First-principles data

DFT-HSE06 run on Al on Zr's site near the interface of amorphous ZrO2 on amorphous Al2O3, 0.7 Å into the amorphous ZrO2 from interface 1, at a site bonded to 7 O (remark: one site in one model) finished: total spin moment in charge state 0 = 1 μB, nearest-neighbour distance of the Al atom (Al–O), q = 0 = 1.779 Å, intrinsic atomic orbital (IAO) partial charge of Al in charge state 0 = 1.23 e, Hirshfeld spin population of the most spin-polarized atom, O, charge state 0 = 0.67 μB
DFT-HSE06 run on SiO₂/Si(001) (model 3), Si dangling bond (backed by three Si, a centre of the Pb family) with Sb in place of the Si near the interface, 0.9 Å into the Si from interface 1 (remark: one site in one model) finished: total spin moment in charge state 0 = 0.00 μB, nearest-neighbour distance of the Sb atom (Sb–Si), q = 0 = 2.533 Å, intrinsic atomic orbital (IAO) partial charge of Sb in charge state 0 = 0.06 e
DFT-HSE06 run on an O vacancy with added S near the interface of amorphous SiO2 on amorphous InGaZnO4, 0.7 Å into the amorphous InGaZnO4 from interface 2 (remark: one site in one model) finished: total spin moment in charge state 0 = 0.00 μB, nearest-neighbour distance of the S atom (S–Si), q = 0 = 2.100 Å, intrinsic atomic orbital (IAO) partial charge of S in charge state 0 = -0.59 e
DFT-HSE06 run on an O vacancy near the interface of Si2N2O on Si(001), 1.9 Å into the amorphous Si2N2O from interface 1, at a site bonded to 2 Si (remark: one site in one model) finished: total spin moment in charge state 0 = 0.00 μB, d_min(Si–Si) across the vacancy, q = 0 = 2.36 Å
DFT-HSE06 run on Si on C's site near the interface of SiO2 on 4H-SiC(1-100), 0.2 Å into the amorphous SiO2 from interface 2, at a site bonded to 1 O + 3 Si (remark: one site in one model) finished: total spin moment in charge state -1 = 1 μB, nearest-neighbour distance of the Si atom (Si–O), q = -1 = 1.698 Å, intrinsic atomic orbital (IAO) partial charge of Si in charge state -1 = 0.20 e, Hirshfeld spin population of the most spin-polarized atom, Si, charge state -1 = 0.26 μB
DFT-HSE06 run on an O vacancy with added H near the interface of Al2O3 on GaN(0001), 2.7 Å into the amorphous Al2O3 from interface 1, the Ga face, (0001), of GaN against Al2O3 (remark: one site in one model) finished: total spin moment in charge state -1 = 0.00 μB, nearest-neighbour distance of the H atom (H–Al), q = -1 = 1.673 Å, intrinsic atomic orbital (IAO) partial charge of H in charge state -1 = -0.27 e
DFT-HSE06 run on a Ge dangling bond (backed by two Ge and one O) with P in place of the Ge near the interface of GeO2 on Ge(001), 0.8 Å into the Ge from interface 1 (remark: one site in one model) finished: total spin moment in charge state +1 = 1 μB, nearest-neighbour distance of the P atom (P–O), q = +1 = 1.559 Å, intrinsic atomic orbital (IAO) partial charge of P in charge state +1 = 0.72 e, Hirshfeld spin population of the most spin-polarized atom, P, charge state +1 = 0.47 μB
RPBE-D3(0) on r2SCAN+rVV10 geometries run on one N atom on free-standing monolayer h-BN with a four-atom hole (one N and its three neighbours), where it lands (remark: bonds of the sheet break open) finished: total magnetic moment = 1 μB
DFT-HSE06 run on N_O near the interface of the SiO₂-capped polar faces of GaN, 1.3 Å into the amorphous SiO2 from interface 1, the Ga face, (0001), of GaN against SiO2, at a site bonded to 1 Ga + 1 Si (remark: one site in one model) finished: total spin moment in charge state 0 = 1 μB, nearest-neighbour distance of the N atom (N–Si), q = 0 = 1.738 Å, intrinsic atomic orbital (IAO) partial charge of N in charge state 0 = -0.71 e, Hirshfeld spin population of the most spin-polarized atom, N, charge state 0 = 0.80 μB
RPBE-D3(0) on r2SCAN+rVV10 geometries run on single P atom on free-standing monolayer 1H-MoS₂ with O substituting one S in the top layer, where it lands from above (remark: bonds of the sheet break open) finished: total magnetic moment = 1 μB
DFT-HSE06 run on a Ge dangling bond (backed by two Si and one Ge) with P in place of the Ge near the interface of SiO2 on relaxed Si0.25Ge0.75(001), 1.4 Å into the Si0.25Ge0.75 from interface 1 (remark: one site in one model) finished: total spin moment in charge state 0 = 0.00 μB, nearest-neighbour distance of the P atom (P–Si), q = 0 = 2.271 Å, intrinsic atomic orbital (IAO) partial charge of P in charge state 0 = -0.23 e
RPBE-D3(0) on r2SCAN+rVV10 geometries run on one NO molecule on free-standing graphene with a six-atom hole (one ring) whose 6 rim atoms each carry one H, chemisorbed (remark: bonds of the sheet break open; the molecule pulls one of the sheet's atoms from its place; one such state, which may not be the lowest) finished: total magnetic moment = 1 μB
DFT-HSE06 run on Ga dangling bond (backed by two As and one O) with Zn in place of the Ga near the interface of Al2O3 on cation-terminated In0.5Ga0.5As(001), 0.4 Å into the In0.5Ga0.5As from interface 1, the upper cation-terminated (001) face of In0.5Ga0.5As against Al2O3 (remark: one site in one model) finished: total spin moment in charge state 0 = 0.00 μB, nearest-neighbour distance of the Zn atom (Zn–O), q = 0 = 1.908 Å, intrinsic atomic orbital (IAO) partial charge of Zn in charge state 0 = 1.29 e
DFT-HSE06 run on an O vacancy with added 2 F near the interface of SiO2 on Si0.5Ge0.5(001) strained to Si, 0.3 Å into the Si0.5Ge0.5 from interface 1 (remark: one site in one model) finished: total spin moment in charge state 0 = 0.00 μB
DFT-HSE06 run on SiO₂/Si₀.₇₅Ge₀.₂₅(001) strained to Si, Si dangling bond (backed by two Si and one Ge, a model of the Pb1 centre) with added Cl near the interface, 1.0 Å into the Si0.75Ge0.25 from interface 1 (remark: one site in one model; its depth differs with its charge) finished: total spin moment in charge state 0 = 0.00 μB, nearest-neighbour distance of the Cl atom (Cl–Si), q = 0 = 2.079 Å, intrinsic atomic orbital (IAO) partial charge of Cl in charge state 0 = -0.24 e
DFT-HSE06 run on regular Si-Si bond with added OH near the interface of Si4O5N2 on Si(001), 1.0 Å into the Si from interface 1 (remark: one site in one model; its rebonding leaves an atom further out short of a bond; the defect moves or rebonds away from this site) finished: total spin moment in charge state 0 = 1 μB, Hirshfeld spin population of the most spin-polarized atom, Si, charge state 0 = 0.46 μB
HSE06-D3(BJ) on r2SCAN+rVV10 geometries run on one H atom on free-standing monolayer 1H-MoS2 with one S vacancy in the upper face, where it lands from above finished: total magnetic moment = 1 μB, calculated Γ-point band gap (80-atom sheet supercell) = 0.99 eV
DFT-HSE06 run on Si vacancy near the pseudomorphic Si₀.₅Ge₀.₅/Si(001) interface, 7.5 Å into the Si from interface 1, at a site bonded to 4 Si (remark: one site in one model) finished: total spin moment in charge state -2 = 0.00 μB, d_min(Si–Si) across the vacancy, q = -2 = 2.62 Å
DFT-HSE06 run on Ga_Si near the interface of the SiO₂-capped polar faces of Al₀.₂₅Ga₀.₇₅N, 2.3 Å into the amorphous SiO2 from interface 1, the metal face, (0001), of Al0.25Ga0.75N against SiO2, at a site bonded to 4 O (remark: one site in one model) finished: total spin moment in charge state -1 = 0.00 μB, nearest-neighbour distance of the Ga atom (Ga–O), q = -1 = 1.775 Å, intrinsic atomic orbital (IAO) partial charge of Ga in charge state -1 = 1.21 e
DFT-HSE06 run on O vacancy with added H near the interface of monoclinic HfO₂(001) on amorphous SiO₂, 0.6 Å into the amorphous SiO2 from interface 1 (remark: one site in one model; the passivant doesn't stay bonded at the defect) finished: total spin moment in charge state +2 = 1 μB, nearest-neighbour distance of the H atom (H–O), q = +2 = 0.965 Å, intrinsic atomic orbital (IAO) partial charge of H in charge state +2 = 0.43 e, Hirshfeld spin population of the most spin-polarized atom, Hf, charge state +2 = 0.36 μB
DFT-HSE06 run on gallium interstitial close to the amorphous Al₂O₃/amorphous InGaZn₄O₇ interface, 4.6 Å into the amorphous Al2O3 from interface 2, bonded to 4 O at charge +3, bonded to 1 O at charge +1 (remark: one site in one model) finished: total spin moment in charge state +2 = 1 μB, nearest-neighbour distance of the Ga atom (Ga–O), q = +2 = 1.910 Å, intrinsic atomic orbital (IAO) partial charge of Ga in charge state +2 = 0.83 e, Hirshfeld spin population of the most spin-polarized atom, Ga, charge state +2 = 0.47 μB
DFT-HSE06 run on Zn_Al defect near the interface between amorphous Al₂O₃ and the amorphous InGa₃Zn₂O₈ beneath it, 4.8 Å into the amorphous Al2O3 from interface 2, at a site bonded to 5 O (remark: one site in one model) finished: total spin moment in charge state -1 = 0.00 μB, nearest-neighbour distance of the Zn atom (Zn–O), q = -1 = 1.931 Å, intrinsic atomic orbital (IAO) partial charge of Zn in charge state -1 = 1.56 e
DFT-HSE06 run on oxygen interstitial close to the amorphous HfO₂/amorphous In₂O₃ interface, 3.1 Å into the amorphous HfO2 from interface 1, bonded to 3 Hf at charge 0, bonded to 3 Hf at charge -2 (remark: one site in one model; the defect moves or rebonds away from this site; its depth differs with its charge) finished: total spin moment in charge state -2 = 0.00 μB, nearest-neighbour distance of the O atom (O–Hf), q = -2 = 2.068 Å, intrinsic atomic orbital (IAO) partial charge of O in charge state -2 = -0.79 e
RPBE-D3(0) on r2SCAN+rVV10 geometries run on one fluorine atom on suspended defect-free graphene, where it lands (remark: the spin state depends on the k-mesh) finished: total magnetic moment = 0.00 μB
DFT-HSE06 run on oxygen interstitial close to the amorphous HfO₂/amorphous Al₂O₃ interface, 1.9 Å into the amorphous Al2O3 from interface 1, bonded to 1 Al + 2 Hf at charge +2, bonded to 2 Al + 1 Hf at charge -2 (remark: one site in one model; the defect moves or rebonds away from this site; its depth differs with its charge) finished: total spin moment in charge state -2 = 0.00 μB, nearest-neighbour distance of the O atom (O–Al), q = -2 = 1.744 Å, intrinsic atomic orbital (IAO) partial charge of O in charge state -2 = -0.84 e
DFT-HSE06 run on V_O with extra F near the Al₂O₃-on-4H-SiC(0001) interface, 0.8 Å into the amorphous Al2O3 from interface 1, the Si face, (0001), of 4H-SiC against Al2O3 (remark: one site in one model) finished: total spin moment in charge state -1 = 0.00 μB, nearest-neighbour distance of the F atom (F–Si), q = -1 = 1.626 Å, intrinsic atomic orbital (IAO) partial charge of F in charge state -1 = -0.49 e
DFT-HSE06 run on interstitial H near the interface of amorphous La2O3 on amorphous SiO2, 4.0 Å into the amorphous La2O3 from interface 1, bonded to 1 O at charge +2, bonded to 2 La at charge -1 (remark: one site in one model; its depth differs with its charge) finished: total spin moment in charge state +2 = 1 μB, nearest-neighbour distance of the H atom (H–O), q = +2 = 0.965 Å, intrinsic atomic orbital (IAO) partial charge of H in charge state +2 = 0.38 e, Hirshfeld spin population of the most spin-polarized atom, O, charge state +2 = 0.47 μB
HSE06+D3(BJ) run on H at an interstitial site near the interface between the WSe₂ monolayer and its amorphous HfO₂ overlayer, 5.6 Å into the amorphous HfO2 from interface 2, bonded to 1 O at charge +1, bonded to 3 Hf at charge -1 (remark: one site in one model) finished: total spin moment in charge state 0 = 1 μB, nearest-neighbour distance of the H atom (H–Hf), q = 0 = 2.370 Å, intrinsic atomic orbital (IAO) partial charge of H in charge state 0 = 0.02 e, Hirshfeld spin population of the most spin-polarized atom, H, charge state 0 = 0.52 μB
DFT-HSE06 run on boron substituting for silicon with added hydrogen close to the interface between HfO₂ and Si(001), 8.6 Å into the Si from interface 1, the upper (001) face of Si against HfO2 (remark: one site in one model; the passivant doesn't stay bonded at the defect) finished: total spin moment in charge state -2 = 0.00 μB
DFT-HSE06 run on interstitial H near the Si₃N₄/Al₀.₂₅Ga₀.₇₅N interfaces on both polar faces, 0.1 Å into the amorphous Si3N4 from interface 2, the N face, (000-1), of Al0.25Ga0.75N against Si3N4, bonded to 1 N at charge +1, bonded to 1 Si at charge -1 (remark: one site in one model) finished: total spin moment in charge state +1 = 0.00 μB, nearest-neighbour distance of the H atom (H–N), q = +1 = 1.022 Å, intrinsic atomic orbital (IAO) partial charge of H in charge state +1 = 0.32 e
DFT-HSE06 run on interstitial H near the interface of amorphous La2O3 on amorphous HfO2, 5.2 Å into the amorphous HfO2 from interface 1, bonded to 1 O at charge +1, bonded to 3 Hf at charge -1 (remark: one site in one model; the H stays a proton, with its electrons on the stack's own atoms) finished: total spin moment in charge state 0 = 1 μB, nearest-neighbour distance of the H atom (H–O), q = 0 = 1.074 Å, intrinsic atomic orbital (IAO) partial charge of H in charge state 0 = 0.22 e, Hirshfeld spin population of the most spin-polarized atom, Hf, charge state 0 = 0.35 μB
DFT-HSE06 run on missing Ga atom near the Al₂O₃/Ga-terminated GaAs(001) interface, 0.8 Å into the GaAs from interface 1, the upper cation-terminated (001) face of GaAs against Al2O3, at a site bonded to 2 As + 2 O (remark: one site in one model) finished: total spin moment in charge state -3 = 0.00 μB, d_min(O–O) across the vacancy, q = -3 = 2.94 Å